{"compound": "zinc-blende ZnSe", "space_group": "#216", "system": "point defect Ge_Zn, minimum-energy configuration at every charge state", "method": "DD-r2SCAN", "remark": "not checked against measurements", "transition level above valence band (+2/+1) [eV]": 1.23, "pressure coefficient of the transition level's height above the valence band (+2/+1) [meV/GPa]": 1, "pressure coefficient of the transition level's depth below the conduction band (+2/+1) [meV/GPa]": 69}
{"compound": "wurtzite beryllium oxide", "system": "point defect W_Be", "method": "HSE", "remark": "spin-orbit coupling matters here, and is left out; less sure for a partly filled d or f shell; the host's gap may be too narrow", "transition level above valence band (-2/-3) [eV]": 8.35, "transition level below conduction band (-2/-3) [eV]": 1.22, "transition level above valence band (-3/-4) [eV]": 8.66, "transition level below conduction band (-3/-4) [eV]": 0.90}
{"compound": "yttrium adatom on free-standing single-layer 1T-PtSe2", "method": "r2SCAN+rVV10+SOC", "remark": "such values missed their lab check", "transition level above valence band (+2/+1) [eV]": -0.61, "transition level below conduction band (+2/+1) [eV]": 2.00, "transition level relative to the vacuum level (+2/+1) [eV]": -6.36}
{"compound": "tetragonal hafnium silicate (HfSiO4)", "space_group": "#141", "system": "point defect Ti_Hf, total spin moment of 1 μB in the +1 charge state and 0 μB in the 0 charge state", "method": "HSE", "transition level above valence band (+1/0) [eV]": 0.12, "transition level below conduction band (+1/0) [eV]": 7.12}
{"compound": "zinc-blende gallium phosphide", "space_group": "#216", "system": "point defect Hg_Ga, minimum-energy configuration at every charge state", "method": "HSE", "remark": "not checked against measurements", "transition level above valence band (0/-1) [eV]": 0.14, "pressure coefficient of the transition level's height above the valence band (0/-1) [meV/GPa]": -2, "pressure coefficient of the transition level's depth below the conduction band (0/-1) [meV/GPa]": -18}
{"compound": "monoclinic BiSbTe3", "space_group": "#10", "system": "point defect Mo_i, alloy with ordered site occupancies", "method": "r2SCAN+rVV10 with HSE06 band edges", "remark": "an unsure finite-size correction; a lower state may be missing; spin-orbit coupling matters here, and is left out; less sure for a partly filled d or f shell; this method missed its lab check", "transition level above valence band (+3/+1) [eV]": 0.43, "transition level below conduction band (+3/+1) [eV]": 0.17, "transition level above valence band (+1/0) [eV]": 0.52, "transition level below conduction band (+1/0) [eV]": 0.08}
{"compound": "3R-MoS2", "space_group": "R3m", "system": "Na on Mo's site", "method": "HSE", "transition level above valence band (0/-1) [eV]": 0.07}
{"compound": "Ni interstitial in a-Al2SiO5", "system": "averaged over the lowest-energy site in each cell", "method": "DD-PBE0 on r2SCAN geometries", "remark": "not checked against measurements; a learned potential made the glass; an electronic state is unsure", "transition level above valence band (+3/+2) [eV]": 0.12}
{"compound": "4H-silicon carbide", "system": "Mg_Si-Si_C, on the quasi-cubic site of C and the quasi-cubic site of Si, net spin 0 μB at charge 0 and 1 μB at charge -1", "method": "HSE", "transition level above valence band (0/-1) [eV]": 1.47, "transition level below conduction band (0/-1) [eV]": 1.67}
{"compound": "tetragonal Al2SbAs", "space_group": "#115", "system": "point defect Mo_i, alloy with ordered site occupancies", "method": "HSE", "remark": "a lower state may be missing; spin-orbit coupling matters here, and is left out; less sure for a partly filled d or f shell; this method missed its lab check", "transition level above valence band (+1/0) [eV]": 0.83, "transition level below conduction band (+1/0) [eV]": 0.51}
{"compound": "sphalerite-type cadmium telluride", "system": "point defect Sb_Cd, total spin moment of 0 μB in the +1 charge state and 1 μB in the 0 charge state", "method": "HSE", "transition level above valence band (+1/0) [eV]": 1.38, "transition level below conduction band (+1/0) [eV]": 0.14}
{"compound": "c-indium oxide", "system": "Ga_In-Va_In, minimum-energy configuration at every charge state", "method": "DD-r2SCAN", "remark": "not checked against measurements", "transition level above valence band (0/-1) [eV]": 2.60, "pressure coefficient of the transition level's height above the valence band (0/-1) [meV/GPa]": -13, "pressure coefficient of the transition level's depth below the conduction band (0/-1) [meV/GPa]": 49}
{"compound": "cubic GaAl3P4", "space_group": "#215", "system": "point defect Pt_Ga, alloy with ordered site occupancies", "method": "DD-RSH-CAM", "remark": "spin-orbit coupling matters here, and is left out; less sure for a partly filled d or f shell", "transition level above valence band (+1/0) [eV]": 0.67, "transition level below conduction band (+1/0) [eV]": 1.79, "transition level above valence band (0/-1) [eV]": 1.38, "transition level below conduction band (0/-1) [eV]": 1.08, "transition level above valence band (-1/-2) [eV]": 1.96, "transition level below conduction band (-1/-2) [eV]": 0.50}
{"compound": "hexagonal gallium nitride", "system": "Al_Ga-Fe_Ga, total spin moment of 5 μB in the 0 charge state and 4 μB in the -1 charge state", "method": "HISS", "remark": "this method missed its lab check", "transition level above valence band (0/-1) [eV]": 2.74, "transition level below conduction band (0/-1) [eV]": 1.32}
{"compound": "zinc-blende aluminum phosphide", "system": "point defect Br_P", "method": "r2SCAN with HSE06 band edges", "remark": "a charge may not be stable", "transition level above valence band (+2/+1) [eV]": 1.90, "transition level below conduction band (+2/+1) [eV]": 0.39, "transition level above valence band (+1/0) [eV]": 2.12, "transition level below conduction band (+1/0) [eV]": 0.17}
{"compound": "zinc-blende GaSb", "space_group": "F-43m", "system": "vanadium (V, which isn't a vacancy) on Ga's site", "method": "r2SCAN+rVV10 with HSE06 band edges", "remark": "an unsure finite-size correction; spin-orbit coupling matters here, and is left out; less sure for a partly filled d or f shell; a charge may not be stable; this method missed its lab check", "transition level above valence band (0/-1) [eV]": 0.78, "transition level below conduction band (0/-1) [eV]": 0.10}
{"compound": "rhombohedral LaAlO3", "space_group": "R-3c", "system": "Mn on Al's site, in its lowest form at each charge", "method": "r²SCAN", "remark": "not checked against measurements", "transition level above valence band (+1/0) [eV]": 2.41}
{"compound": "wurtzite aluminum nitride", "system": "point defect Ta_Al, total spin moment of 1 μB in the +1 charge state and 2 μB in the 0 charge state", "method": "r²SCAN", "remark": "this method missed its lab check", "transition level above valence band (+1/0) [eV]": 3.50, "transition level below conduction band (+1/0) [eV]": 1.41}
{"compound": "monoclinic zirconia", "space_group": "#14", "system": "point defect Mo_Zr", "method": "HSE", "remark": "less sure for a partly filled d or f shell; the host's gap may be too narrow", "transition level above valence band (+2/+1) [eV]": 2.11, "transition level below conduction band (+2/+1) [eV]": 3.17, "transition level above valence band (+1/0) [eV]": 2.69, "transition level below conduction band (+1/0) [eV]": 2.60}
{"compound": "rutile tin dioxide", "space_group": "#136", "system": "point defect P_O", "method": "DD-RSH-CAM", "remark": "an unsure finite-size correction; the host's gap may be too wide; this method missed its lab check", "transition level above valence band (+7/+5) [eV]": 2.18, "transition level below conduction band (+7/+5) [eV]": 1.96}
{"compound": "extra Tl atom in fluorosilicate glass (SiOF) with 7% F", "system": "averaged over the lowest-energy site in each cell", "method": "HSE06 on r2SCAN geometries", "remark": "not checked against measurements; the glass is a bond-switching model", "transition level above valence band (+1/0) [eV]": 6.30}
{"compound": "sinoite (disilicon dinitride oxide)", "system": "point defect Cr_Si, total spin moment of 3 μB in the -3 charge state and 4 μB in the -4 charge state", "method": "HSE", "remark": "one charge is never the lowest (negative U); the same atoms are lower as another defect; the spin is unsure; an unsure charge correction", "transition level above valence band (-3/-4) [eV]": 6.17, "transition level below conduction band (-3/-4) [eV]": 0.43}
{"compound": "Re interstitial within a freestanding 2H-WSe2 monolayer", "method": "dielectric-dependent range-separated hybrid r2SCAN", "remark": "the same atoms are lower as another defect; its charges may be different centres; a charge is only barely stable; such values missed their lab check", "transition level above valence band (+2/+1) [eV]": 0.02, "transition level below conduction band (+2/+1) [eV]": 2.56, "transition level relative to the vacuum level (+2/+1) [eV]": -5.75}
{"compound": "bixbyite lanthanum oxide", "system": "point defect Pd_i", "method": "G₀W₀@r2SCAN + r2SCAN relaxation energies", "remark": "a lower state may be missing; less sure for a partly filled d or f shell; r2SCAN misplaces the host's 4f levels; a charge may not be stable; the host's gap may be too narrow; not converged with the cell's size; not checked against measurements", "transition level above valence band (+3/+2) [eV]": 1.03}